Simulation summary

When perovskite SrHfO3 with 2 Sn for Hf in 8 formula units (one quasi-random cell, stress-free) is calculated with r2SCAN+rVV10 (remark: not checked against measurements), the energy relative to 0.75 perovskite SrHfO3 + 0.25 perovskite SrSnO3 is -22.2 meV per formula unit.